According to DFT-PBE, monoclinic PtSnZr2S8 [C2/m, no. 12] ((100) biaxial strain, ε = +2.4%) has a calculated energy gap of 0.60 eV.